Computed values

formula & symmetry & method & result \\
\hline
RhLa$_{2}$Se & R$\bar{3}$m & r²SCAN+rVV10 & resistivity–mean free path product along the worst axis 20.6 ×10⁻¹⁶ Ω m² \\
VHoB$_{4}$ & Pbam & DFT (r2SCAN) & resistivity–mean free path product along the worst axis 71.8 ×10⁻¹⁶ Ω m² \\
Rh$_{4}$ScCa$_{2}$As$_{3}$ & P$\bar{4}$m2 & DFT (r2SCAN) & resistivity–mean free path product along the worst axis 25.8 ×10⁻¹⁶ Ω m² \\
Sr2Cu3Zn5 & P-4m2 & DFT (r2SCAN) & resistivity–mean free path product along the worst axis 21.6 ×10⁻¹⁶ Ω m² \\
V2MnCoIr2Al2 & P-4m2 & DFT (r2SCAN) & resistivity–mean free path product along the worst axis 19.0 ×10⁻¹⁶ Ω m²; transport spin polarization 13 % \\
Cu$_{2}$RuLa$_{2}$ & C2/m & DFT (r2SCAN) & resistivity–mean free path product along the worst axis 29.2 ×10⁻¹⁶ Ω m² \\
Pd$_{3}$NiZrHf$_{2}$As$_{4}$ & Pm & DFT (r2SCAN) & resistivity–mean free path product along the worst axis 383 ×10⁻¹⁶ Ω m² \\
InCd$_{2}$Ba$_{6}$ & Fmmm & DFT (r2SCAN) & resistivity–mean free path product along the worst axis 39.0 ×10⁻¹⁶ Ω m² \\
PdLaSb$_{3}$ & Pbcm & r²SCAN+rVV10 & resistivity–mean free path product along the worst axis 281 ×10⁻¹⁶ Ω m² \\
WNb$_{7}$ & I4/mmm & DFT (r2SCAN) & resistivity–mean free path product along the worst axis 6.58 ×10⁻¹⁶ Ω m² \\
Sn$_{3}$Pt$_{4}$YBa$_{2}$ & P$\bar{4}$m2 & DFT (r2SCAN) & resistivity–mean free path product along the worst axis 48.4 ×10⁻¹⁶ Ω m² \\
Nb2IrB2 & P4/mbm & DFT (r2SCAN) & resistivity–mean free path product along the worst axis 13.5 ×10⁻¹⁶ Ω m² \\